Calculated properties

r2SCAN+rVV10 predicts that the reaction Si(SiH3)4(g) → Si(SiH3)3* + SiH3* (dissociative adsorption) at neighbouring atoms of two dimers in one row (bare Si and bare Si) on hydrogen-passivated (2×1) reconstruction of the silicon (001) surface, outside the reaction site (lateral cell area of 2.36 nm²) has a ZPE(TS) − ZPE(adsorbed state) of -0.03 eV, a zero-point correction to E_TS, with the separated reactants as the zero of energy of -0.04 eV, a ΔE_ZPE of adsorption, prior to reaction of 0.00 eV and a zero-point energy correction to the reaction energy from the separated reactants to the product of 0.03 eV.

ωB97M-V/SMD//B3LYP-D4 gives H₃PO₄-mediated Al–As bond scission in the AlAs model cluster AlCl₂(H₂O)-AsH₂ in water (3 additional explicit water molecules, 1 M etchant, pathway in which the metal first binds the incoming group) (remark: this method missed its lab check; includes the metal's uptake of water; the metal may hold too few waters) an electronic energy of the post-reactive complex measured from the reactants at infinite separation of -180.3 kJ/mol.

r²SCAN gives a free-standing 3.99 nm thick (110) film of Nb (Im-3m) (17 atomic layers, 300 K, current along [1-1-1]) (remark: not checked against measurements; a lower magnetic state may have been missed) a ballistic conductance per unit width G/W of 77.5 G₀/nm, a Sharvin conductance per unit cross section G_Sh/A of 1.50 ×10¹⁵ S/m², a (G_bal/A)/(G_bal/A)_bulk of 0.813 and a fraction of bulk conductivity at the same constant scattering time of 0.693.

r2SCAN on r2SCAN+rVV10 geometries gives the reaction Zn-O + H2 → Zn-H + H-O of one molecule with one Zn-O bond in InGaZnO₄ with an amorphous structure (for one 1.97 Å Zn–O bond chosen for a low-energy transition state, attacked Zn bonded to 4 O, leaving O bonded to 2 Zn and 2 In at 84°, 113° and 166° to that bond) (remark: barely checked against measurements; a learned potential made the glass; probably about 0.2 eV too low, to judge by coupled cluster on molecules; the search is unsure in glasses with a metal; reducing the cations instead may be far more favourable) a TS energy (relative to the isolated molecule and bare glass) of 0.96 eV and an E_a (from the molecule's lowest state next to the bond) of 0.68 eV.

RPBE//rev-vdW-DF2 gives (CH3)2NNH2 adsorbed on Ru(0001) precovered with 1.3 cod per nm² (1.59 nm² cell, cod: 1,5-cyclooctadiene) (remark: the same calculation in rev-vdW-DF2 missed its lab check on clean surfaces; the clean surface's cell may differ in width) a change in E_ads with respect to the pristine surface (positive = less strongly bound) of 0.44 eV.

r2SCAN + harmonic transition-state theory predicts that a Si dangling bond (backed by three Si, a centre of the Pb family) near the interface of Si(001)/SiO₂ interface, model 3 (0.9 Å into the Si from interface 1, total charge 0, reaction: Si-H + NH3 → Si-NH2 + H2) (remark: one path at one site in one model; only H's modes are counted, with one too many at the saddle; no tunnelling; not checked against measurements) has a hydrogen-to-deuterium isotope effect on the forward reaction rate at 125 °C of 1.9, a hydrogen-to-deuterium isotope effect on the forward reaction rate at 400 °C of 1.4, a H/D KIE for the reverse step at 125 °C of 0.8 and a H/D KIE for the reverse step at 400 °C of 1.0.

r2SCAN-D4//ωB97X-D3(BJ) gives the gas-phase protolysis Mo((CH3)3CN)2(N(CH3)2)2 + HCOOH → Mo((CH3)3CN)2(N(CH3)2)(HCOO) + HN(CH3)2 (remark: the same calculation in ωB97M-V missed its lab check on transition metals' reaction enthalpies) a reaction enthalpy ΔH_r (298 K) of -44.6 kJ/mol.

r2SCAN+rVV10 predicts that the removal of one surface atom as GaBr3(g) on (0001) surface of GaN, three quarters of its topmost gallium atoms capped by NH₂ and the remainder by NH₃, after exchanging 5.7 NH₂ per square nanometer for bromine (A = 1.05 nm² per surface cell) (remark: not checked against measurements; a rebuilt layer, which a real surface needn't reach; an upper bound; the polar slab has an unscreened field) has a lowest removal energy found among the sites, with any ligands supplied by the surface of 4.82 eV.